Simulation summary

[r2SCAN+rVV10] Au(100) [Fm-3m]/HfO2(11-1) [P21/c] stack, coincidence cell 2: minimum interfacial distance = 2.19 Å, potential step due to the interface dipole = 0.586 eV